With PET-MAD-S 1.6 (machine-learned potential), we obtain for monoclinic Al3B2P4As [Cm] a Voigt–Reuss–Hill shear modulus of 70.49 GPa, a Young's modulus (Voigt–Reuss–Hill average) of 171.1 GPa, a Voigt-Reuss-Hill Poisson ratio ν_VRH of 0.214, a Vickers hardness (empirical model) of 10.64 GPa, a longitudinal wave speed c_L in a polycrystal of 8.117 km s⁻¹ and a polycrystalline shear wave velocity of 4.898 km s⁻¹. With r2SCAN meta-GGA, we obtain for neutral antisite Bi on the Au sublattice (Bi_Au) (site 2 of 4) in monoclinic Au8Cu4Bi [C2/m] (26 atoms per supercell) an average nearest-neighbor outward relaxation at the defect site of 0.080 Å and a maximum change in position of a host atom of 0.258 Å. With HSEsol, we obtain for a (010)-oriented surface of monoclinic SrCF [C2/m] (4.1 Å thick film) a theoretical minimum vertical band gap of 4.772 eV. Calculations on W on the Hf site (W_Hf) in rhombohedral Hf2AsP [R-3m] (1-in-32 replacement) with AM05 yield a N(E) within ~0.4 eV of E_F of 0.401 states/eV per atom.